SrMn(BO3)2 in R-3, no. 148, at 300 K
functional: r2SCAN+U
phononic part of the thermal conductivity: 9.2 W m⁻¹ K⁻¹
phonon thermal conductivity of the isotopically pure crystal: 9.2 W m⁻¹ K⁻¹
κph with boundary scattering for 100 nm grains: 6.0 W m⁻¹ K⁻¹
lattice heat diffusivity: 3.8 mm²/s
constant-volume volumetric heat capacity ρc_v: 2.39 MJ/(m³ K)
anharmonic phonon linewidth as a percentage of phonon frequency (weighted by heat capacity): 1.2